DFT results

EAM (force field) predicts that cubic Al2AgCo (space group Fm-3m, #225) (P = 10 GPa) has a mean atomic volume of 13.6 Å³ per atom.
SevenNet-0 (machine-learned potential) predicts that orthorhombic PdK2F3Cl (space group Amm2, #38) has a Hill shear modulus of 9.64 GPa, a Young's modulus E in the Hill approximation of 24.69 GPa, a Poisson's ratio (Voigt–Reuss–Hill average) of 0.281, a longitudinal wave velocity of the polycrystalline aggregate of 3.180 km s⁻¹, a transverse sound velocity v_t of the polycrystalline aggregate of 1.756 km s⁻¹ and a Debye temperature from elastic constants of 211.1 K.
v2-sregTM predicts that trigonal V2Sn2STe7 (space group P3m1, #156) has a magnetic moment per atom of 0.17 Bohr magnetons per atom.
HSE06 predicts that triclinic Si4CSn2Ge (space group P1, #1) (Cm chemical order, 33% hetero-pairs) has a D(E) averaged from about 0.4 eV below to about 0.4 eV above E_F of 0.180 states/eV per atom.
HSE06 predicts that hexagonal NiAuBa2Sb2 (space group P-6m2, #187) has a D(E) averaged from about 0.2 eV below to about 0.2 eV above E_F of 0.237 states/eV per atom, a Hill shear modulus of 23.35 GPa, a Young's modulus E in the Hill approximation of 60.90 GPa, a second-order elastic constant C11 of 96.93 GPa, a second-order elastic constant C12 of 60.45 GPa and a second-order elastic constant C13 of 24.16 GPa.
SCAN+rVV10 gives monoclinic WMo3Se12 (space group Cm, #8) a strong-absorption onset (α = 10 μm⁻¹) of 1.175 eV, a R at 589 nm of 40.36 %, a RI at 589 nm of 3.502, an extinction coefficient k at 589 nm of 1.794, a RI at 193 nm of 1.149 and an extinction coefficient k at 193 nm of 1.435.
r2SCAN predicts that a 2D form of Mo2WS6 (both in-plane lattice constants changed by +4.5%) has an average electron effective mass of 0.32 m0.
HSE06 predicts that orthorhombic Al2GaInSb4 (space group P222, #16) (applied [010]–[100] shear of +1.12%) has a D(E) averaged from about 0.2 eV below to about 0.2 eV above E_F of 0.303 states/eV per atom.